| Crystal | Case | Theory | Result |
|---|---|---|---|
| first transition state in the aqueous cleavage of the Ga-P bond of Ga(OH)2(H2O)-PH2 (a cluster model of GaP) by acid hydrolysis with H3O⁺ | 2 further explicit waters, etchant at 1 mol/L, hydrolysis; at this point: 3 H transfers | B3LYP-D4/C-PCM | Ga-P distance (bond to the leaving group) 2.350 Å; magnitude of the imaginary frequency 1136 cm-1 |
| reaction intermediate for Ga–P bond cleavage by OH⁻ in the GaP cluster model Ga(OH)2(H2O)-PH2 in aqueous solution | 1 further explicit water, etchant at 1 mol/L, hydrolysis; at this point: with the bond broken and no new group other than water on the metal | B3LYP-D4/C-PCM | Ga-P distance (bond to the leaving group) 4.205 Å |
| the intermediate in the aqueous cleavage of the Ga-P bond of Ga(OH)2(H2O)-PH2 (a cluster model of GaP) by water | 2 further explicit waters, in pure water, hydrolysis; at this point: with the bond whole and no new group other than water on the metal | B3LYP-D4/C-PCM | Ga-P distance (bond to the leaving group) 2.439 Å |
| fourth transition state in the aqueous oxidation of the Ga-P bond of Ga(OH)2(H2O)-PH2 (a cluster model of GaP) by Cl2 | 3 further explicit waters, etchant at 1 mol/L, multistep oxidation; at this point: Ga-P breaks | B3LYP-D4/C-PCM | Ga-P distance (bond to the leaving group) 2.677 Å; magnitude of the imaginary frequency 55 cm-1 |
| intermediate in the aqueous cleavage of the Ga-P bond of Ga(OH)2(H2O)-PH2 (a cluster model of GaP) by acid hydrolysis with H3O⁺ | 3 further explicit waters, etchant at 1 mol/L, hydrolysis; at this point: with the bond whole and no new group other than water on the metal | B3LYP-D4/C-PCM | Ga-P distance (bond to the leaving group) 2.413 Å |
| fourth transition state in the aqueous oxidation of the Ga-P bond of GaCl2(H2O)-PH2 (a cluster model of GaP) by H2O2 | 3 further explicit waters, etchant at 1 mol/L, multistep oxidation; at this point: Ga-P breaks | B3LYP-D4/C-PCM | Ga-P distance (bond to the leaving group) 3.259 Å; magnitude of the imaginary frequency 60 cm-1 |
| second TS in the Ga-P bond-breaking reaction of the GaP model cluster Ga(OH)2(H2O)-PH2 with OH⁻(aq) | 3 further explicit waters, etchant at 1 mol/L, hydrolysis; at this point: H transfer | B3LYP-D4/C-PCM | Ga-P distance (bond to the leaving group) 3.979 Å; magnitude of the imaginary frequency 886 cm-1 |
| first intermediate along the pathway for aqueous Ga–P cleavage by H3PO4 in GaP modeled as the GaCl2(H2O)-PH2 cluster | 3 further explicit waters, etchant at 1 mol/L, a path on which the metal first binds the new group; at this point: with the bond whole and a new group other than water on the metal | B3LYP-D4/C-PCM | Ga-P distance (bond to the leaving group) 2.331 Å |
| intermediate in the aqueous cleavage of the Ga-P bond of Ga(OH)2(H2O)-PH2 (a cluster model of GaP) by water (helped by NH3) | 3 further explicit waters, etchant at 1 mol/L, hydrolysis; at this point: with the bond whole and no new group other than water on the metal | B3LYP-D4/C-PCM | Ga-P distance (bond to the leaving group) 2.754 Å |
| intermediate IM2 in the attack of HCl on Ga(OH)2(H2O)-PH2 (a molecular model of GaP) leading to Ga–P cleavage in water | 3 further explicit waters, etchant at 1 mol/L, its parts already together, a path on which the metal first binds the new group; at this point: with the bond whole and a new group other than water on the metal | B3LYP-D4/C-PCM | Ga-P distance (bond to the leaving group) 2.652 Å; Ga-Cl distance (new bond) 2.247 Å; angle between the new bond and the bond to the leaving group 91 degrees |
| third intermediate in the aqueous oxidation of the Ga-P bond of Ga(OH)2(H2O)-PH2 (a cluster model of GaP) by Cl2 | 3 further explicit waters, etchant at 1 mol/L, multistep oxidation; at this point: with the bond whole and a new group other than water on the metal after the oxidant has split | B3LYP-D4/C-PCM | Ga-P distance (bond to the leaving group) 2.464 Å; Ga-Cl distance (new bond) 2.458 Å; angle between the new bond and the bond to the leaving group 73 degrees |
| third saddle point along the reaction path for Ga–P bond rupture by HBr in water-solvated GaCl2(H2O)-PH2 (cluster model for GaP) | 3 further explicit waters, etchant at 1 mol/L, its parts already together, a path on which the metal first binds the new group; at this point: Ga-P breaks | B3LYP-D4/C-PCM | Ga-P distance (bond to the leaving group) 3.059 Å; magnitude of the imaginary frequency 73 cm-1 |